Simulation summary

At the r2SCAN meta-GGA level, the 197Au Mössbauer spectrum of Na6AuF12 [P-1] shows a quadrupole splitting (Au) of -0.11 mm/s, a field gradient Vzz (Au) of -1.01 ×10²¹ V/m² and a field gradient's asymmetry (Au) of 0.57. At the r2SCAN with HSE06 band edges level, a Te antisite on the Ti site (TeTi) in Bi6Ti3TeO18 [P1, no. 1] (site 1a at 0.36 0.04 0.78, in the growth that favours it most) shows a formation energy with Fermi level at valence band top (charge +2) of -3.85 eV. At the r2SCAN meta-GGA level, the 193Ir Mössbauer spectrum of Rh9Ir2Cu [P4/mmm, no. 123] shows a quadrupole splitting (Ir) of -0.12 mm/s. At the r2SCAN+rVV10 shifted to the HSE06 gap level, KLiZrSe3 [P21/m, no. 11] shows a direct absorption at 589 nm of 4.2 per μm and an efficiency of an ideal solar cell 0.5 μm thick by direct absorption of 21.5 %. At the r2SCAN+SOC level, VCoAl [Cmcm, no. 63] shows a magnetic anisotropy constant of 0.055 MJ/m³ and a magnetic anisotropy energy of 0.012 meV per magnetic atom. According to r2SCAN meta-GGA, kosnarite (KZr2(PO4)3) (at 300 K) has a lattice thermal conductivity (a) of 1.6 W/(m K), a lattice thermal conductivity (b) of 1.6 W/(m K) and a lattice thermal conductivity (c) of 1.4 W/(m K). At the r2SCAN meta-GGA level, RbAuO [I4/mmm, no. 139] shows a quadrupole coupling size (Au) of 576 MHz and a highest NQR line (Au) of 289 MHz. According to r2SCAN meta-GGA, the 193Ir Mössbauer spectrum of Ra2ZnIrO6 [Fm-3m, no. 225] has a quadrupole splitting (Ir) of 0.02 mm/s, a field gradient Vzz (Ir) of 0.158 ×10²¹ V/m² and a field gradient's asymmetry (Ir) of 0.00. At the r2SCAN+U level, serrabrancaite (MnPO4·H2O) shows a rms displacement along one axis at 0 K (Mn) of 0.039 Å, a rms displacement along one axis at 0 K (H) of 0.134 Å, a rms displacement along one axis at 0 K (P) of 0.040 Å and a rms displacement along one axis at 0 K (O) of 0.059 Å. At the r2SCAN meta-GGA level, Ca2LaPt [Pnma, no. 62] shows a quadrupole coupling size (La) of 31.5 MHz, a highest NQR line (La) of 6.48 MHz, a field gradient Vzz (Pt) of -22.5 ×10²¹ V/m² and a field gradient's asymmetry (Pt) of 0.84. At the HSE06 hybrid DFT level, Sb replacing Ge (SbGe) in stannite Cu2CdGeSe4 shows a transition level above valence band (+1/0) of 0.71 eV and a transition level below conduction band (+1/0) of 0.14 eV. At the r2SCAN meta-GGA level, the 193Ir Mössbauer spectrum of IrPt2 [P-3m1, no. 164] shows a quadrupole splitting (Ir) of 0.27 mm/s, a field gradient Vzz (Ir) of 1.74 ×10²¹ V/m² and a field gradient's asymmetry (Ir) of 0.00. According to HSE06+SOC, holes in Ca2Mg2CuP3 [P63/mmc] has a highest power factor over relaxation time (300 K) of 9.7 ×10¹⁰ W/(m K² s), a highest power factor over relaxation time (600 K) of 20 ×10¹⁰ W/(m K² s) and a highest power factor over relaxation time (900 K) of 30 ×10¹⁰ W/(m K² s). At the r2SCAN+U level, TbCu3Fe4O12 [Im-3] (at 600 K) shows a lattice thermal conductivity in 100 nm grains of 2.1 W/(m K) and a heat capacity weighted anharmonic linewidth percent of frequency of 5.6. At the r2SCAN meta-GGA level, Ag6CrSiO8 [I41/amd, no. 141] (at 300 K) shows a heat capacity weighted anharmonic linewidth percent of frequency of 5.3. At the r2SCAN+rVV10 shifted to the HSE06 gap level, C10H12N2O [P-1, no. 2] shows a Abbe number of 13. At the r2SCAN+rVV10 level, Ce5Sb3 [P63/mcm, no. 193] shows a mean Bader charge (Ce) of 1.07 e and a mean Bader charge (Sb) of -1.71 e. At the r2SCAN+SOC level, Ni2Pt [I41/amd, no. 141] shows an orbital moments (spins along c, Pt) of 0.113 μB and an orbital moments (spins along [110], Pt) of 0.106 μB. According to HSE06 hybrid DFT, Sr2ErNpN4 [P2/m, no. 10] (remark: 4f levels left out) has a theoretical band gap of 1.56 eV. At the r2SCAN meta-GGA level, La2CoPtC [P4/mmm] shows a field gradient Vzz (Pt) of 2.36 ×10²¹ V/m² and a field gradient's asymmetry (Pt) of 0.31. According to r2SCAN+rVV10, HgAuAsS3 [Cc, no. 9] has a quadrupole coupling size (Au) of 525 MHz and a highest NQR line (Au) of 271 MHz. According to r2SCAN meta-GGA, BaAgIrF6 [P312, no. 149] has a field gradient Vzz (Ir) of -2.06 ×10²¹ V/m², a field gradient's asymmetry (Ir) of 0.00, a quadrupole coupling size (Ir) of 40.6 MHz and a highest NQR line (Ir) of 20.3 MHz. According to r2SCAN+rVV10 shifted to the HSE06 gap, C18H16N2O4 [P-1, no. 2] has a Abbe number of 9.6. According to r2SCAN meta-GGA, Sr4Zr3TiO12 [P-1, no. 2] has an electron polaron mass of 2.7 m_e.